Simulation summary

[HSE06] K2HfAs2 (Ibam, No. 72): theoretical band gap = 1.26 eV
[r²SCAN+U] KNa3AgF5 (R3m, No. 160): density = 3.52 g/cm³, energy above competing phases = 36 meV/atom
[HSE06] Cu2In2TiS4 (P42/mcm, No. 132): theoretical band gap = 1.51 eV
[r²SCAN+U] Ni2(AsO4)Cl (I41/amd, No. 141): largest altermagnetic splitting = 0.30 eV, mean altermagnetic splitting = 0.050 eV, lead of the best altermagnetic order over the best other = 2.7 meV per magnetic atom
[PBE] ThPt (Pnma, No. 62): formation energy = -1.20 eV/atom
[r²SCAN+rVV10] AgSrScSe3 (Cmcm, No. 63): density = 5.58 g/cm³, energy above competing phases = 55 meV/atom, cohesive energy = 4.52 eV/atom
[HSE06] K2ZnSiTe4 (C222, No. 21): theoretical band gap = 1.12 eV
[r²SCAN+rVV10] AcFe2P2 (I4/mmm, No. 139): magnetic moment = 0.00 μB/atom
[r2SCAN] SrPd2GaGe (I4mm, No. 107): theoretical band gap = 0.00 eV
[an optimally tuned hybrid with PBEsol's permittivity] NaTbS2 (R-3m, No. 166), permittivity: PBEsol (remark: 4f levels left out): theoretical band gap = 3.65 eV
[PBEsol] LiCo(CO3)2 (P-31c, No. 163): rise of pressure for each kelvin at fixed volume and 300 K by PBEsol = 3.95 MPa/K
[r²SCANh] MgCN2 (I-42d): magnetic moment = 0.00 μB/atom